DFT results

compound; case; functional; remark; result
amorphous Al2O3 with 7.2 OH groups/nm²; "surface Al atom (bonded to 3 O, and to 2 F of the adsorbate; 0.9 Å below the adsorbate-free surface's top heavy atom) beside reacted XeF2 (split into Xe (with no bond to the surface) and 2 × F (on Al)), adsorbed at a surface density of 0.90 × 10¹⁴ per cm²"; r²SCAN ΔSCF on r²SCAN+rVV10 geometries; "its lab check passed, but had no case like this; one small patch, and a learned potential made the glass; the surface is metastable, as it has a lower form; other products may be lower"; "Al 2p3/2 CLS relative to the substrate component 1.09 eV; initial-state component of the Al 2p3/2 binding energy shift with respect to the substrate line 0.56 eV; final-state term of ΔEB(Al 2p3/2) relative to the substrate peak 0.53 eV"
bare, unpassivated (10-10) AlN; "surface Al atom (bonded to 3 N, and to F of the adsorbate; 0.1 Å above the adsorbate-free surface's top heavy atom; Al-N 1.84 to 1.92 Å, Al-adsorbate F 1.68 Å) beside reacted SF6 (split into F3S (on N) and 3 × F (on Al)), adsorbed at a surface density of 1.08 × 10¹⁴ per cm²"; HSE06 ΔSCF on r²SCAN+rVV10 geometries; "its lab check passed, but had no case like this; other products may be lower"; Al 2p3/2 CLS relative to the substrate component 0.01 eV
bare, unpassivated (110) RuAl; "Al atom (in C2H6Al; bonded to 2 C, and to 2 Ru of the surface) of reacted AlMe2Cl (split into C2H6Al (on Ru) and Cl (on Al and Ru)), adsorbed at a surface density of 1.00 × 10¹⁴ per cm²"; PBEsol ΔSCF on r²SCAN+rVV10 geometries; "its lab check passed, but had no case like this; other products may be lower"; Al 2p3/2 CLS relative to the substrate component 0.94 eV
bare NiAl(110); "surface Al atom (bonded to 6 Ni and 3 Al, and to F of the adsorbate; 0.2 Å above the adsorbate-free surface's top heavy atom; one of 4 alike) beside intact adsorbed WF6, coverage 1.08 per nm²"; RPBE ΔSCF on r²SCAN+rVV10 geometries; "its lab check passed, but had no case like this; partly dissociated, with a bond stretched by over 18%; may be in another magnetic state; at best metastable, as a reacted form is lower"; Al 2p3/2 CLS relative to the substrate component 0.47 eV
α-cristobalite SiO2(101) surface with 4.9 single silanol groups per nm²; "Al atom (in C2H5Al; bonded to 2 C, and to 2 O of the surface) of the adsorbed product of the step O-AlMe2* + H → O-AlMe(CH2)* + H2 (earlier: AlMe3 monomer binds at O-H and loses Me as CH4), adsorbed at a surface density of 0.61 × 10¹⁴ per cm²"; r²SCAN ΔSCF on r²SCAN+rVV10 geometries; "not checked against measurements; the product may have lower forms"; "binding-energy shift ΔEB of the Al 2p3/2 level relative to Al with 3 C neighbors in gaseous Me3Al -0.09 eV; initial-state part of the Al 2p3/2 shift (relative to Al bonded to 3 C in gaseous AlMe3) 0.59 eV; final-state (screening) part of the Al 2p3/2 shift (relative to Al bonded to 3 C in gaseous AlMe3) -0.68 eV"